Simulation summary

According to HISS, NiF₃ (112̄0) (#148) (7.2 Å slab) has an ionisation energy of 11.3 eV.
At the GGA-PBEsol level, InBi₂S₄Cl (0 1 0) (#12) (7.8 Å slab) shows an ionisation energy of 6.2 eV.
According to HISS, Zr₂N₂O (1 0 1) (#139) (7.5 Å slab) has an ionisation energy of 6.0 eV.
According to TASK, a sheet of MgTe (R-3m) (2 layers) has an ionisation energy of 6.1 eV.
According to r²SCAN, NaH (0 0 1) (#225) (7.2 Å slab) has an ionisation energy of 4.4 eV.
At the GAM level, PbRaTeO₆ (112̄0) (#149) (5.5 Å slab) shows an ionisation energy of 6.7 eV.
At the SCAN+rVV10 level, the (11-20) surface of MgPbSnS3 (P3m1) (7.9 Å film) shows an ionisation energy of 4.9 eV.
According to r²SCAN+D3(BJ), BiMgBaH (1 0 0) (#129) (9.4 Å slab) has an ionisation energy of 3.4 eV.
At the vdW-DF3-opt2 level, Ti₂AlKO₆ (1 1 0) (#15) (13.5 Å slab) shows an ionisation energy of 6.1 eV.
According to r²SCAN, the (001) surface of KTlCl4 (I41/a) (11.3 Å film) has an ionisation energy of 8.0 eV.
According to HISS, the (100) surface of NaFeF3 (Pnma) (11.3 Å film) (remark: doubtful: this k-mesh is coarse for a metal) has an ionisation energy of 6.4 eV.
According to AM05, TaTlSe₃ (0 0 1) (#62) (7.4 Å slab) has an ionisation energy of 5.0 eV.
According to HSE06+D3, a sheet of SbAsTe3 (C2/m) (2 layers) has an ionisation energy of 4.9 eV.
At the r²SCAN+D4 level, the (100) surface of Rb2HOBr (P21/m) (13.1 Å film) shows an ionisation energy of 4.4 eV.
At the HSE06 level, the (001) surface of KGaSe2 (C2/c) (10.7 Å film) shows an ionisation energy of 6.0 eV.
According to r²SCAN, a (101̄1)-cut slab of AlP₃ (roughly 10 Å in thickness, outermost Al sites occupied by In) has an ionisation energy of 4.1 eV.